Formula & Case & Theory & Remark & Result \\
\hline
amorphous multicomponent oxide with In, Ga and Zn cations in a mole ratio of 5:1:6 & O atom (neighbours Zn at 1.96 Å (which has 4 O), Zn at 1.99 Å (4 O), Zn at 2.04 Å (4 O), Zn at 2.07 Å (4 O); 2.34 Å from the defect) at interstitial H (charge 0; as H on metal; nearest metals Zn at 1.7 Å, Zn at 2.0 Å, Zn at 2.5 Å, In at 2.6 Å and Zn at 3.0 Å) & HSE06 on r2SCAN geometries & a learned potential made the glass; the structure isn't a minimum in HSE06; this form is never the stable one in HSE06 & integrated s spin density within the atom's PAW sphere 0.006 electrons; p-projected spin density integrated over the atomic PAW sphere 0.185 electrons \\
a-GaZnO (Ga:Zn = 1:1) & O atom (neighbours Ga at 1.85 Å (which has 3 O), Ga at 1.90 Å (4 O), Zn at 1.96 Å (4 O); 3.06 Å from the defect) at an O vacancy (charge +1; the missing O was bonded to 1 Ga and 3 Zn; nearest metals Ga at 1.8 Å, Zn at 2.1 Å, Zn at 2.7 Å, Ga at 2.8 Å and Zn at 3.1 Å) & DFT-r2SCAN & a learned potential made the glass; this form is never the stable one in HSE06 & integrated s spin density within the atom's PAW sphere 0.005 electrons; p-projected spin density integrated over the atomic PAW sphere 0.057 electrons \\
amorphous multicomponent oxide with In, Ga and Zn cations in a mole ratio of 2:1:3 & O atom (neighbours Zn at 1.97 Å (which has 4 O), In at 2.05 Å (4 O), In at 2.06 Å (5 O); 2.92 Å from the defect) at an O vacancy holding one H (charge 0; as H on metal; the missing O was bonded to 2 In and 1 Zn; nearest metals Zn at 1.8 Å, In at 2.1 Å, In at 2.3 Å, In at 3.4 Å and Zn at 3.4 Å) & DFT-r2SCAN & a learned potential made the glass; it may ionize in a larger cell; this form is never the stable one in HSE06 & integrated s spin density within the atom's PAW sphere 0.004 electrons; p-projected spin density integrated over the atomic PAW sphere 0.064 electrons \\
amorphous multicomponent oxide with In, Ga and Zn cations in a mole ratio of 3:1:1 & In atom (neighbours O at 2.12, 2.15, 2.15, 2.17 and 2.34 Å; nearest metal In at 3.13 Å; 2.12 Å from the defect) with the most spin in its sphere at an O vacancy (charge +1; the missing O was bonded to 3 In and 1 Zn; nearest metals In at 2.1 Å, In at 2.3 Å, Zn at 2.6 Å, In at 2.7 Å and Zn at 2.9 Å) & LAK on r2SCAN geometries & a learned potential made the glass; it may ionize in a larger cell; this form is never the stable one in HSE06 & integrated s spin density within the atom's PAW sphere 0.050 electrons; p-projected spin density integrated over the atomic PAW sphere 0.029 electrons; d component of the site-projected spin magnetisation (PAW sphere) 0.006 electrons \\
amorphous multicomponent oxide with In, Ga and Zn cations in a mole ratio of 5:1:3 & O atom (neighbours Ga at 1.79 Å (which has 3 O), Zn at 2.01 Å (4 O), In at 2.16 Å (6 O); 3.21 Å from the defect) at an O vacancy (charge +1; the missing O was bonded to 2 In, 1 Ga and 1 Zn; nearest metals Ga at 2.1 Å, In at 2.2 Å, In at 2.5 Å, Zn at 2.5 Å and In at 3.5 Å) & DFT-r2SCAN & a learned potential made the glass; the structure isn't a minimum in HSE06; it may ionize in a larger cell; this form is never the stable one in HSE06 & integrated s spin density within the atom's PAW sphere 0.003 electrons; p-projected spin density integrated over the atomic PAW sphere 0.036 electrons \\
amorphous In-Ga-Zn oxide (In:Ga:Zn = 1:3:2) & Zn atom (neighbours O at 1.94, 2.02, 2.05 and 2.13 Å; nearest metal Ga at 2.95 Å; 1.86 Å from the defect) at an O vacancy (charge +1; the missing O was bonded to 2 Ga and 1 Zn; nearest metals Ga at 1.6 Å, Zn at 1.9 Å, Ga at 2.5 Å, Ga at 3.0 Å and In at 3.5 Å) & DFT-r2SCAN & a learned potential made the glass; it may ionize in a larger cell; this form is never the stable one in HSE06 & integrated s spin density within the atom's PAW sphere 0.011 electrons; p-projected spin density integrated over the atomic PAW sphere 0.008 electrons; d component of the site-projected spin magnetisation (PAW sphere) 0.006 electrons \\
amorphous In-Ga oxide (In:Ga = 1:5) & O atom (neighbours Ga at 1.84 Å (which has 3 O), Ga at 1.88 Å (4 O), In at 2.20 Å (5 O); 2.05 Å from the defect) at an O vacancy (charge +1; the missing O was bonded to 1 In and 2 Ga; nearest metals Ga at 1.5 Å, Ga at 2.0 Å, In at 2.5 Å, Ga at 3.3 Å and Ga at 3.6 Å) & DFT-r2SCAN & a learned potential made the glass; this form is never the stable one in HSE06 & integrated s spin density within the atom's PAW sphere 0.007 electrons; p-projected spin density integrated over the atomic PAW sphere 0.075 electrons \\
a-GaZnO (Ga:Zn = 5:1) & O atom (neighbours Ga at 1.80 Å (which has 4 O), Ga at 1.83 Å (3 O); 2.41 Å from the defect) at an O vacancy (charge +1; the missing O was bonded to 3 Ga; nearest metals Ga at 1.8 Å, Ga at 2.1 Å, Ga at 2.6 Å, Ga at 3.1 Å and Ga at 3.1 Å) & LAK on r2SCAN geometries & a learned potential made the glass; this form is never the stable one in HSE06 & integrated s spin density within the atom's PAW sphere 0.008 electrons; p-projected spin density integrated over the atomic PAW sphere 0.092 electrons \\
amorphous multicomponent oxide with In, Ga and Zn cations in a mole ratio of 1:3:6 & H atom (neighbours Zn at 1.81 Å (which has 4 O); nearest O at 2.33 and 2.39 Å) with the most spin in its sphere at interstitial H (charge 0; as H on metal; nearest metals Zn at 1.8 Å, Zn at 2.4 Å, Ga at 2.7 Å, Ga at 2.8 Å and In at 3.3 Å) & LAK on r2SCAN geometries & a learned potential made the glass; the structure isn't a minimum in HSE06; this form is never the stable one in HSE06 & integrated s spin density within the atom's PAW sphere 0.271 electrons \\
a-InZnO (In:Zn = 1:1) & O atom (neighbours Zn at 1.91 Å (which has 3 O), Zn at 1.95 Å (4 O), In at 2.12 Å (6 O); 2.74 Å from the defect) at interstitial H (charge 0; as H on metal; nearest metals Zn at 1.6 Å, Zn at 1.9 Å, In at 2.4 Å, Zn at 3.1 Å and Zn at 3.2 Å) & HSE06 on r2SCAN geometries & a learned potential made the glass; the structure isn't a minimum in HSE06; this form is never the stable one in HSE06 & integrated s spin density within the atom's PAW sphere 0.003 electrons; p-projected spin density integrated over the atomic PAW sphere 0.111 electrons \\
amorphous Ga2O3 & Ga atom (neighbours O at 1.85, 1.86, 1.88 and 1.90 Å; nearest metal Ga at 2.85 Å; 1.86 Å from the defect) at an O vacancy (charge +1; the missing O was bonded to 3 Ga; nearest metals Ga at 1.7 Å, Ga at 1.9 Å, Ga at 2.0 Å, Ga at 3.1 Å and Ga at 3.4 Å) & DFT-r2SCAN & a learned potential made the glass; this form is never the stable one in HSE06 & integrated s spin density within the atom's PAW sphere 0.013 electrons; p-projected spin density integrated over the atomic PAW sphere 0.010 electrons; d component of the site-projected spin magnetisation (PAW sphere) 0.007 electrons \\
a-InZnO (In:Zn = 1:5) & H atom (neighbours Zn at 1.67 Å (which has 3 O), Zn at 1.68 Å (3 O); nearest O at 2.27 and 2.49 Å) at interstitial H (charge 0; as H on metal; nearest metals Zn at 1.7 Å, Zn at 1.7 Å, In at 2.8 Å, Zn at 3.0 Å and In at 3.0 Å) & HSE06 on r2SCAN geometries & a learned potential made the glass; the structure isn't a minimum in HSE06; this form is never the stable one in HSE06 & integrated s spin density within the atom's PAW sphere 0.108 electrons \\
a-GaZnO (Ga:Zn = 1:5) & O atom (neighbours Zn at 1.98 Å (which has 5 O), Zn at 2.00 Å (4 O), Zn at 2.01 Å (4 O), Zn at 2.01 Å (4 O); 2.49 Å from the defect) at interstitial H (charge 0; as H on metal; nearest metals Zn at 1.8 Å, Zn at 1.8 Å, Zn at 2.7 Å, Zn at 2.9 Å and Zn at 2.9 Å) & LAK on r2SCAN geometries & a learned potential made the glass; this form is never the stable one in HSE06 & integrated s spin density within the atom's PAW sphere 0.004 electrons; p-projected spin density integrated over the atomic PAW sphere 0.114 electrons \\
amorphous In-Ga-Zn oxide (In:Ga:Zn = 3:1:2) & Ga atom (neighbours O at 1.80, 1.82, 1.85 and 1.89 Å; nearest metal Zn at 2.84 Å; 2.59 Å from the defect) at interstitial H (charge 0; as H on metal; nearest metals Zn at 1.9 Å, In at 2.0 Å, Ga at 2.6 Å, In at 2.9 Å and Zn at 3.0 Å) & HSE06 on r2SCAN geometries & a learned potential made the glass; the structure isn't a minimum in HSE06; this form is never the stable one in HSE06 & integrated s spin density within the atom's PAW sphere -0.001 electrons; p-projected spin density integrated over the atomic PAW sphere -0.003 electrons; d component of the site-projected spin magnetisation (PAW sphere) -0.001 electrons \\
amorphous multicomponent oxide with In, Ga and Zn cations in a mole ratio of 3:2:1 & In atom (neighbours O at 2.02, 2.10, 2.10 and 2.16 Å; nearest metal In at 3.34 Å; 4.11 Å from the defect) at an O vacancy (charge +1; the missing O was bonded to 3 In and 1 Ga; nearest metals In at 1.6 Å, Ga at 2.0 Å, In at 2.5 Å, In at 2.7 Å and Zn at 3.3 Å) & LAK on r2SCAN geometries & a learned potential made the glass; it may ionize in a larger cell; this form is never the stable one in HSE06 & integrated s spin density within the atom's PAW sphere 0.015 electrons; p-projected spin density integrated over the atomic PAW sphere 0.002 electrons; d component of the site-projected spin magnetisation (PAW sphere) 0.000 electrons \\
amorphous multicomponent oxide with In, Ga and Zn cations in a mole ratio of 2:1:1 & In atom (neighbours O at 2.13, 2.14, 2.15, 2.18, 2.25 and 2.33 Å; nearest metal In at 3.22 Å; 5.32 Å from the defect) at an O vacancy (charge +1; the missing O was bonded to 1 Ga and 2 Zn; nearest metals Ga at 1.8 Å, Zn at 2.0 Å, Zn at 2.8 Å, Zn at 3.0 Å and Zn at 3.3 Å) & LAK on r2SCAN geometries & a learned potential made the glass; this form is never the stable one in HSE06 & integrated s spin density within the atom's PAW sphere 0.003 electrons; p-projected spin density integrated over the atomic PAW sphere 0.003 electrons; d component of the site-projected spin magnetisation (PAW sphere) 0.002 electrons \\
amorphous multicomponent oxide with In, Ga and Zn cations in a mole ratio of 1:1:4 & In atom (neighbours O at 2.13, 2.22, 2.22 and 2.25 Å; H at 1.95 Å; nearest metal Zn at 3.15 Å; 1.95 Å from the defect) at an O vacancy holding one H (charge 0; as H on metal; the missing O was bonded to 2 In and 2 Zn; nearest metals In at 1.9 Å, In at 2.2 Å, Zn at 2.3 Å, Zn at 2.5 Å and In at 3.5 Å) & LAK on r2SCAN geometries & a learned potential made the glass; it may ionize in a larger cell; this form is never the stable one in HSE06 & integrated s spin density within the atom's PAW sphere 0.033 electrons; p-projected spin density integrated over the atomic PAW sphere 0.048 electrons; d component of the site-projected spin magnetisation (PAW sphere) 0.008 electrons \\
a-InZnO (In:Zn = 1:2) & Zn atom (neighbours O at 1.85, 1.97 and 1.99 Å; nearest metal Zn at 2.85 Å; 2.02 Å from the defect) at an O vacancy (charge +1; the missing O was bonded to 2 In and 2 Zn; nearest metals In at 1.8 Å, Zn at 2.0 Å, In at 2.6 Å, Zn at 3.0 Å and Zn at 3.0 Å) & HSE06 on r2SCAN geometries & a learned potential made the glass; this form is never the stable one in HSE06 & integrated s spin density within the atom's PAW sphere 0.023 electrons; p-projected spin density integrated over the atomic PAW sphere 0.033 electrons; d component of the site-projected spin magnetisation (PAW sphere) 0.010 electrons \\
amorphous multicomponent oxide with In, Ga and Zn cations in a mole ratio of 1:1:2 & In atom (neighbours O at 2.07, 2.08, 2.11 and 2.12 Å; nearest metal Zn at 2.91 Å; 4.34 Å from the defect) at an O vacancy holding one H (charge 0; as H on metal; the missing O was bonded to 1 In, 1 Ga and 2 Zn; nearest metals In at 2.0 Å, In at 2.0 Å, Zn at 2.1 Å, Ga at 2.6 Å and Zn at 3.3 Å) & HSE06 on r2SCAN geometries & a learned potential made the glass; it may ionize in a larger cell; this form is never the stable one in HSE06 & integrated s spin density within the atom's PAW sphere 0.005 electrons; p-projected spin density integrated over the atomic PAW sphere 0.001 electrons; d component of the site-projected spin magnetisation (PAW sphere) 0.000 electrons \\
amorphous multicomponent oxide with In, Ga and Zn cations in a mole ratio of 1:2:1 & H atom (neighbours Zn at 1.72 Å (which has 4 O); nearest O at 2.29 and 2.31 Å) with the most spin in its sphere at interstitial H (charge 0; as H on metal; nearest metals Zn at 1.7 Å, Ga at 2.3 Å, Ga at 2.6 Å, Ga at 2.9 Å and Ga at 3.0 Å) & HSE06 on r2SCAN geometries & a learned potential made the glass; this form is never the stable one in HSE06 & integrated s spin density within the atom's PAW sphere 0.284 electrons \\
a-GaZnO (Ga:Zn = 1:2) & Ga atom (neighbours O at 1.85, 1.93, 1.97 and 1.99 Å; H at 1.95 Å; nearest metal Zn at 2.90 Å; 1.95 Å from the defect) at interstitial H (charge 0; as H on metal; nearest metals Zn at 1.7 Å, Ga at 1.9 Å, Ga at 2.7 Å, Zn at 2.9 Å and Ga at 2.9 Å) & HSE06 on r2SCAN geometries & a learned potential made the glass; the structure isn't a minimum in HSE06; this form is never the stable one in HSE06 & integrated s spin density within the atom's PAW sphere -0.008 electrons; p-projected spin density integrated over the atomic PAW sphere -0.004 electrons; d component of the site-projected spin magnetisation (PAW sphere) 0.013 electrons \\
low-density amorphous InGaZnO4 (5.53 g/cm³) & Ga atom (neighbours O at 1.84, 1.86, 1.90 and 1.92 Å; nearest metal In at 3.04 Å; 5.0 Å from the defect) at an O vacancy (charge +1; the missing O was bonded to 1 In, 1 Ga and 1 Zn; nearest metals In at 2.3 Å, Zn at 2.3 Å, Ga at 2.6 Å, Zn at 3.2 Å and Zn at 3.4 Å) & LAK on r2SCAN geometries & a learned potential made the glass; it may ionize in a larger cell & integrated s spin density within the atom's PAW sphere 0.003 electrons; p-projected spin density integrated over the atomic PAW sphere 0.002 electrons; d component of the site-projected spin magnetisation (PAW sphere) 0.000 electrons \\
amorphous In-Ga-Zn oxide (In:Ga:Zn = 2:1:2) & Zn atom (neighbours O at 1.89, 1.91 and 1.98 Å; nearest metal Ga at 2.88 Å; 1.9 Å from the defect) at an O vacancy (charge +1; the missing O was bonded to 1 In, 1 Ga and 1 Zn; nearest metals Ga at 1.7 Å, Zn at 1.9 Å, In at 2.1 Å, Zn at 3.3 Å and In at 3.4 Å) & HSE06 on r2SCAN geometries & a learned potential made the glass; this form is never the stable one in HSE06 & integrated s spin density within the atom's PAW sphere 0.024 electrons; p-projected spin density integrated over the atomic PAW sphere 0.040 electrons; d component of the site-projected spin magnetisation (PAW sphere) 0.016 electrons \\
amorphous multicomponent oxide with In, Ga and Zn cations in a mole ratio of 1:4:1 & Ga atom (neighbours O at 1.86, 1.87, 2.00 and 2.09 Å; nearest metal Ga at 3.01 Å; 1.81 Å from the defect) with the most spin in its sphere at an O vacancy (charge +1; the missing O was bonded to 3 Ga; nearest metals Ga at 1.8 Å, Ga at 2.0 Å, Ga at 2.2 Å, Ga at 3.1 Å and Zn at 3.1 Å) & LAK on r2SCAN geometries & a learned potential made the glass; it may ionize in a larger cell; this form is never the stable one in HSE06 & integrated s spin density within the atom's PAW sphere 0.123 electrons; p-projected spin density integrated over the atomic PAW sphere 0.080 electrons; d component of the site-projected spin magnetisation (PAW sphere) 0.002 electrons \\
amorphous multicomponent oxide with In, Ga and Zn cations in a mole ratio of 2:3:1 & In atom (neighbours O at 2.06, 2.10, 2.10, 2.12 and 2.27 Å; nearest metal Zn at 2.99 Å; 5.24 Å from the defect) at an O vacancy (charge +1; the missing O was bonded to 2 Ga and 1 Zn; nearest metals Ga at 1.8 Å, Zn at 2.1 Å, Ga at 2.2 Å, Zn at 2.8 Å and Ga at 3.2 Å) & DFT-r2SCAN & a learned potential made the glass; it may ionize in a larger cell; this form is never the stable one in HSE06 & integrated s spin density within the atom's PAW sphere 0.005 electrons; p-projected spin density integrated over the atomic PAW sphere 0.003 electrons; d component of the site-projected spin magnetisation (PAW sphere) 0.001 electrons \\
amorphous multicomponent oxide with In, Ga and Zn cations in a mole ratio of 10:1:1 & In atom (neighbours O at 2.03, 2.09, 2.09 and 2.24 Å; nearest metal In at 3.15 Å; 2.23 Å from the defect) at an O vacancy (charge +1; the missing O was bonded to 3 In and 1 Zn; nearest metals In at 2.2 Å, In at 2.2 Å, Zn at 2.7 Å, In at 2.8 Å and Zn at 3.7 Å) & DFT-r2SCAN & a learned potential made the glass; this form is never the stable one in HSE06 & integrated s spin density within the atom's PAW sphere 0.009 electrons; p-projected spin density integrated over the atomic PAW sphere 0.011 electrons; d component of the site-projected spin magnetisation (PAW sphere) 0.007 electrons \\
amorphous multicomponent oxide with In, Ga and Zn cations in a mole ratio of 4:1:1 & O atom (neighbours In at 2.10 Å (which has 4 O), In at 2.12 Å (4 O), In at 2.27 Å (6 O), In at 2.36 Å (6 O); 2.73 Å from the defect) at an O vacancy (charge +1; the missing O was bonded to 4 In; nearest metals In at 1.8 Å, In at 2.1 Å, In at 2.2 Å, In at 2.6 Å and In at 3.6 Å) & HSE06 on r2SCAN geometries & a learned potential made the glass; this form is never the stable one in HSE06 & integrated s spin density within the atom's PAW sphere 0.007 electrons; p-projected spin density integrated over the atomic PAW sphere 0.064 electrons \\
a-InGaO (In:Ga = 1:2) & Ga atom (neighbours O at 1.82, 1.82 and 1.88 Å; nearest metal In at 3.01 Å; 1.71 Å from the defect) with the most spin in its sphere at an O vacancy (charge +1; the missing O was bonded to 2 In and 2 Ga; nearest metals Ga at 1.7 Å, In at 2.0 Å, In at 2.4 Å, Ga at 2.5 Å and Ga at 3.4 Å) & HSE06 on r2SCAN geometries & a learned potential made the glass; this form is never the stable one in HSE06 & integrated s spin density within the atom's PAW sphere 0.058 electrons; p-projected spin density integrated over the atomic PAW sphere 0.096 electrons; d component of the site-projected spin magnetisation (PAW sphere) 0.013 electrons \\
a-InGaO (In:Ga = 1:1) & Ga atom (neighbours O at 1.83, 1.83 and 1.86 Å; nearest metal Ga at 3.09 Å; 1.72 Å from the defect) at an O vacancy (charge +1; the missing O was bonded to 1 In and 2 Ga; nearest metals Ga at 1.7 Å, In at 1.9 Å, Ga at 2.6 Å, Ga at 3.3 Å and In at 3.4 Å) & HSE06 on r2SCAN geometries & a learned potential made the glass; this form is never the stable one in HSE06 & integrated s spin density within the atom's PAW sphere 0.043 electrons; p-projected spin density integrated over the atomic PAW sphere 0.078 electrons; d component of the site-projected spin magnetisation (PAW sphere) 0.013 electrons \\